Calculations on Y$_{3}$Ni$_{4}$Ge$_{4}$ (Immm) with DFT (r2SCAN) yield a theoretical energy gap of 0.00 eV.
With HSE06+D3, we obtain for cinnabar (HgS) (P3$_{2}$21) (0.5 GPa) a theoretical energy gap of 2.44 eV. Experiment gives HgS (cinnabar (alpha), P3121) at ambient pressure a band gap of 2.1 eV (direct).
With DD-r2SCANH, we obtain for CaLa$_{2}$PbO$_{6}$ (R-3) (at the lattice parameters of CaLa$_{2}$GeO$_{6}$) a theoretical energy gap of 6.16 eV.
With DFT (r2SCAN), we obtain for tetragonal TiRh (shear strain of +1.5% between the [100] and [001] directions) a theoretical energy gap of 0.00 eV. In the lab, unstrained TiRh (phase not stated) shows a band gap of 0 eV (a metal, no gap).